Cd2Gd2NiPtGe4 [C222] by DFT-PBEsol → mean atomic volume 19 A^3/atom